First-principles data

| compound | case | theory | remark | ⁶⁷Zn quadrupolar coupling constant C_Q [MHz] |
|---|---|---|---|---|
| amorphous InGaZnO4 of low density (5.53 g/cm³) | Zn atom (bonded to 4 O at 1.99 to 2.11 Å), defect-free, quenched sample 3 | HSE06 on r2SCAN geometries | such values missed their lab check; a learned potential made the glass | -12.0 |